First-principles data

| crystal | space group | functional | remark | ΔE_mix vs. I-4 SnGe6Si and I-4 SnC6Si [meV atom⁻¹] |
|---|---|---|---|---|
| SnGeC5Si | I-4 | vdW-DF3-opt1 | doubtful: it includes the strain energy of another functional's geometry | 55.74 |
| SnGe4C2Si | I-4 | vdW-DF3-opt1 | doubtful: it includes the strain energy of another functional's geometry | 199.7 |